Simulation summary

Within PBEsol, LaTh3C3N in Pm-3m is found to have a logarithmic mean energy of the phonons that couple of 19.8 meV, a London penetration depth without defects of 104 nm, a coherence length without defects of 113 nm, a spread of the superconducting gap over the Fermi surface of 58 % and a product of λ and the phonons' mean square energy of 350 meV².
LiIn2Sb in P4/mmm was studied in r2SCAN, where its density equals 6.19 g/cm³, its energy above competing phases equals 139 meV/atom, its cohesive energy equals 2.42 eV/atom and its states at Fermi level equals 0.42 per eV per atom.
V₂Be in I4/mmm, tetragonal was studied in PBE, where its net magnetic moment equals 0.00 μB per atom.
Within PBE, Fe3Pd in Fm-3m is found to have a formation energy of 0.08 eV per atom.
LaIrSi₂ in Cmcm, orthorhombic was studied in r2SCAN+rVV10, where its volume equals 19.3 Å³ per atom.
Bi₅O₄S₂Cl₃ in I4mm, tetragonal was studied in r2SCAN+rVV10, where its density equals 7.63 g/cm³, its energy above competing phases equals 4 meV/atom and its cohesive energy equals 3.69 eV/atom.
Within r2SCAN+rVV10, BCN in Imm2 is found to have a volume of 9.3 Å³ per atom.
NaLiZn2P2 in P63mc was studied in r2SCAN+rVV10, where its largest coupling of a longitudinal thickness vibration equals 20.2 %, its largest longitudinal piezoelectric strain coefficient equals 28.1 pC/N, its largest longitudinal piezoelectric stress coefficient equals 0.93 C/m², its largest longitudinal piezoelectric voltage coefficient equals 223.3 mV m/N, its hydrostatic piezoelectric coefficient equals 25.3 pC/N and its largest piezoelectric shear coefficient equals 24.1 pC/N.
BaPdPb₃ in I4mm, tetragonal was studied in r2SCAN, where its plasma energy in r2SCAN equals 4.30 eV, its resistivity at 300 K of a square wire 8 nm wide in r2SCAN equals 46.3 μΩ cm, its phonon-limited resistivity at 77 K by Ziman's formula in r2SCAN equals 6.59 μΩ cm, its rise of the phonon-limited resistivity with temperature at 300 K in r2SCAN equals 0.339 % per K, its Drude lifetime of the electrons at 300 K in r2SCAN equals 9.2 fs and its ratio of the highest to the lowest resistivity by direction in r2SCAN equals 2.01.
Within r2SCAN, cubic double perovskite Ba₂ZnWO₆ (temperature: 300, carriers: holes, doping: 19) is found to have a share of polar phonons in the pure crystal's scattering of holes at 300 K of 92 %, a holes' deformation potential of 2.2 eV, an electronic permittivity, as AMSET was given it of 4.6, a static permittivity, as AMSET was given it of 32.0, a polar phonon's effective energy of 59 meV and a longitudinal modulus, as AMSET was given it of 225 GPa.
Within r2SCAN+rVV10, AgCdTeI in R3m, rhombohedral is found to have a computed least direct gap of 1.40 eV.
Within r2SCAN, Cs₃Tl₄Ca₂Cl₁₁ in Imm2, orthorhombic is found to have a volume of 36.1 Å³ per atom.